Simulation summary

Formula & Space group & Functional & Result \\
\hline
MoNiIr & Imm2 & DFT (r2SCAN) & resistivity × MFP, worst axis 19.1 ×10⁻¹⁶ Ω m² \\
monoclinic Cu8 Rb3 Se6 & C2/m & DFT (r2SCAN) & CIELAB lightness 57; colour parameter a* -4; b* value 3; chroma in the CIE L*a*b* colour space 5 \\
orthorhombic Cu1 Gd1 Rb1 Se3 & Cmcm & r2SCAN+rVV10 & per-atom electron population of the occupied Rb(4p) states 6.0; occupied Rb 4p band center relative to the Fermi level -10.44 eV; per-atom electron population of the occupied Gd(5d) states 2.0; per-atom electron population of the occupied Gd(4f) states 7.1; occupied Gd 4f band center relative to the Fermi level -4.32 eV; per-atom electron population of the occupied Cu(3d) states 9.6 \\
hexagonal Nb9 Ni2 S6 & P-62m & DFT (r2SCAN) & average Ni Bader charge -1.43 e; average Nb Bader charge 1.07 e; average S Bader charge -1.13 e \\